First-principles data

r²SCAN gives Cu$_2$ZnSiTe$_2$Se$_2$ in P1 a bulk modulus of 63 GPa.
r²SCAN predicts that AgAlSiO$_4$ in R3c has a bulk modulus of 64 GPa.
r2SCAN+rVV10 predicts that Pm$_4$HgS$_2$ in P6$_3$/mmc has a bulk modulus of 66 GPa.
r2SCAN+rVV10 gives Ag$_2$PbF$_8$ in C2/m a bulk modulus of 53 GPa.